DFT results

According to MACE-MPA-0 (machine-learned potential), WSiC2 [P63mc] (-3% biaxial strain in the (0001) plane) has a volume per atom of 11 Å3/atom.